Calculated properties

N2H4/H(1 ML, fcc)/Ru(0001) (coverage 0.99 per nm², intact) was studied in RPBE, where its shortest bond from adsorbate N to surface Ru equals 2.57 Å.